Calculations on SnLiF3 (R3m) with rev-vdW-DF2 yield a mass per unit volume of 4.51 g cm⁻³. In the lab, PbTi2C (P63/mmc) shows a density of 8.55 g/cm³ (theoretical density from lattice parameters). With r²SCAN+rVV10, we obtain for PbTi2C MAX phase a mass per unit volume of 8.48 g cm⁻³, an energy above the lowest-energy combination of other phases of -37 meV/atom, a cohesive energy of 5.87 eV per atom and a N(EF) of 0.50 per eV per atom. Measurements on SrHI (P4/nmm) find a density of 4.43 g/cm³ (PbClF type, 298 K). Calculations on SrHI (P4/nmm) with r2SCAN yield a mass per unit volume of 4.36 g cm⁻³, an energy above the lowest-energy combination of other phases of -41 meV/atom and a cohesive energy of 3.16 eV per atom. Calculations on Al3CoTi2 (P4/mmm) with r2SCAN yield a mass per unit volume of 4.50 g cm⁻³, an energy above the lowest-energy combination of other phases of 39 meV/atom, a cohesive energy of 4.62 eV per atom and a N(EF) of 0.52 per eV per atom.